Computed values

r2SCAN on r2SCAN+rVV10 geometries predicts that the adsorbed product of the step O-HfBr3* + NH3 → O-HfBr2(NH2)* + HBr (earlier: HfBr4 binds at O-H and loses Br as HBr) on SiO2(101) (α-cristobalite, single SiOH: 4.9 nm⁻²) (surface concentration Γ = 0.61 nm⁻²) (remark: the product may have lower forms) has a ΔE_vac (adsorbate-covered minus adsorbate-free surface) of 0.16 eV.
r2SCAN on r2SCAN+rVV10 geometries gives intact adsorbed SiMe3(OH) on a-Al2O3 with OH coverage of 7.2 nm⁻² (surface concentration Γ = 0.90 nm⁻²) (remark: one small patch, and a learned potential made the glass; the surface is metastable, as it has a lower form) a ΔE_vac (adsorbate-covered minus adsorbate-free surface) of -0.82 eV.
r2SCAN on r2SCAN+rVV10 geometries predicts that reacted SnCl4 (split into Cl2Sn (on Si) and 2 × Cl (on Si)) on clean Si(100)-p(2×2) surface with asymmetric dimers (surface concentration Γ = 0.85 nm⁻²) (remark: other products may be lower) has a ΔE_vac (adsorbate-covered minus adsorbate-free surface) of -0.27 eV.
r2SCAN on r2SCAN+rVV10 geometries gives reacted F2 (split into 2 × F (on Hf)) on HfO2(-111) (monoclinic, clean surface) (surface concentration Γ = 0.76 nm⁻²) (remark: other products may be lower) a ΔE_vac (adsorbate-covered minus adsorbate-free surface) of 0.26 eV.
r2SCAN on r2SCAN+rVV10 geometries predicts that intact adsorbed Mo(NMe2)4 on amorphous Si3N4 with NH2 and NH surface densities of 4.3 and 4.3 nm⁻², respectively (surface concentration Γ = 0.86 nm⁻²) (remark: one small patch, and a learned potential made the glass; the surface is metastable, as it has a lower form; partly dissociated, with a bond stretched by over 18%; a bond of the surface opens) has a ΔE_vac (adsorbate-covered minus adsorbate-free surface) of -0.58 eV.